Crystal & Symmetry & Theory & Formation energy [eV/atom] \\
\hline
CdZn$_{6}$Se$_{7}$ & R3m & r²SCAN & -0.82 \\
InAl4NAs4 & Imm2 & optB88-vdW & -0.51 \\
CaPdAl & P4/nmm & HSE06 & -0.79 \\
Hf3Au & Pm-3n & PBEsol & -0.32 \\